formula	system	functional	remark	result
O interstitial in low-density amorphous InGaZnO$_4$ (5.53 g/cm³)	at a site where it rests at charge 0 as a peroxide ion, with O bonded to Zn at 1.89 Å, In at 2.10 Å, and O bonded to Ga at 1.88 Å, Zn at 2.13 Å, Fermi level at the conduction band minimum, against ½O2	HISS	a learned potential made the glass; not checked against measurements, and a related check on crystals missed; one site in one model	formation energy at charge -2 -1.96 eV
N replacing O near the interface of SiO$_2$ on the polar GaN surfaces	1.2 Å into the amorphous SiO2 from interface 2, the N face, (000-1), of GaN against SiO2, at a site bonded to 2 Si, Fermi level at the VBM of GaN, against N2 molecules and O2 molecules	r2SCAN meta-GGA	one site in one model; includes a wider rearrangement of the stack; not converged with the cell's size; not checked against measurements	formation energy of the defect with charge q = +2 2.33 eV; formation energy of the defect with charge q = +1 2.34 eV
HCOO adsorbed on Ir(111) precovered with 3.9 CO per nm²	1.03 nm² cell	RPBE//rev-vdW-DF2	the same calculation in rev-vdW-DF2 missed its lab check on clean surfaces	ΔE$_f$ (vs. H$_2$O(g), CH$_4$(g), H$_2$(g)) 2.32 eV; change in adsorbate binding energy from the clean surface (positive = weakened, negative = strengthened) 0.29 eV
SiI2OCH(CH2N(CH3)2)(CH3) adsorbed on Ni/Si-terminated NiSi(111) precovered with 10.4 O per nm²	slab area 1.54 × 10⁻¹⁴ cm² per cell	r²SCAN+rVV10//rev-vdW-DF2	the same calculation in rev-vdW-DF2 missed its lab check on clean surfaces; the surface itself rearranges; the layer rearranges into a lower form than its reference; an adsorbed state may be short-lived; may include a further rebuilding of the surface	formation energy (against CH4(g), NH3(g), H2O(g), SiH4(g), HI(g) and H2(g)) 1.28 eV; change in adsorbate binding energy from the clean surface (positive = weakened, negative = strengthened) 1.08 eV